{"compound": "demicheleite-(I) (bismuth sulfide iodide)", "method": "r2SCAN+rVV10", "theoretical maximum bandgap in the neighbourhood of the Fermi energy [eV]": 2.086, "theoretical ε(lowest unoccupied) − ε(highest occupied) [eV]": 2.086, "experiment": "optical gap = 1.58 eV (light polarised E perpendicular to c)"}
{"compound": "SiGe2N4", "space_group": "P21/m", "method": "DFT (PBE)", "average distance d_avg from Ge to the 4 nearest atoms [Å]": 1.851, "average distance d_avg from Si to the 4 nearest atoms [Å]": 1.758}